Ta₃Ir₆Cu₂Au [#71] was studied in LDA (remark: doubtful: it includes the strain energy of another functional's geometry), where its E_mix (ref. TaIr₂Cu and TaIr₂Au, both I4/mmm) equals 2.512 meV atom⁻¹.